Q: What does r2SCAN+rVV10 give for polar orthorhombic HfO₂ with Si substituting for 6.25% of the cations ((001) film, -3% epitaxial strain, one Hf₃₀Si₂O₆₄ SQS supercell)?
A: The mean Born effective charge of Si is 4.05 e, the mean Born effective charge of Hf is 5.19 e and the mean Born effective charge of O is -2.56 e.